PBEsol run on Ti3CN2 (Cmmm), (010) surface, 6.4 Å film finished: work function φ = 3.4 eV